r2SCAN predicts that one impact of a neutral 15 eV Ar atom on clean m-HfO2(-111) (incident along the normal, aimed at a point 0.1 Å from the highest atom, which is O, on a line that passes 0.10 Å from O at the top and 1.82 Å from Hf 0.9 Å below the top, slab at 0 K) (remark: not checked against measurements; one trajectory, not a mean) has an E(relaxed slab) + E(departed species at rest) − E(initial slab) − E(free projectile) of 1.97 eV. PBEsol on r²SCAN geometries gives one impact of a neutral 25 eV Ar atom on p(2×2) asymmetric-dimer model of clean Si(100) (incident along the normal, on a line that passes 1.31 Å from Si 0.7 Å below the top and 0.90 Å from Si 1.4 Å below the top, slab at 0 K) (remark: not checked against measurements; one trajectory, not a mean) an E(relaxed slab) + E(departed species at rest) − E(initial slab) − E(free projectile) of 1.03 eV. PBEsol on r²SCAN geometries predicts that one impact of a neutral 50 eV Ar atom on initially bare Cu(111), after adding 9.1 Cl per nm² (incident along the normal, aimed at a point 0.1 Å from the middle of the widest gap between the top atoms, on a line that passes 0.09 Å from Cu 0.5 Å below the top and 1.39 Å from Cu 2.5 Å below the top, slab at 0 K) (remark: not checked against measurements; the pseudopotentials make the closest collision's repulsion too high; collision chains can meet their periodic images in this cell; one trajectory, not a mean) has an E(relaxed slab) + E(departed species at rest) − E(initial slab) − E(free projectile) of 4.10 eV. r²SCAN+rVV10 on r²SCAN geometries gives one impact of a neutral 25 eV Ar atom on adsorbate-free Si0.5Ge0.5(100) with p(2×2) dimer buckling (incident along the normal, on a line that passes 0.80 Å from Ge at the top and 1.81 Å from Ge 1.5 Å below the top, slab at 0 K) (remark: not checked against measurements; a longer run might end differently; one trajectory, not a mean) an E(relaxed slab) + E(departed species at rest) − E(initial slab) − E(free projectile) of 1.35 eV. r²SCAN+rVV10 on r²SCAN geometries gives one impact of a neutral 50 eV Ar atom on rearranged form of amorphous SiO2 with F (incident along the normal, aimed at a point 0.1 Å from the middle of the widest gap between the top atoms, on a line that passes 1.84 Å from F 0.5 Å below the top and 1.56 Å from O 1.2 Å below the top, slab at 0 K) (remark: not checked against measurements; a longer run might end differently; one trajectory, not a mean; a learned potential made the glass) a lasting energy change (of the relaxed slab holding the Ar and whatever left it, at rest, over the untouched slab and the free projectile) of 3.71 eV.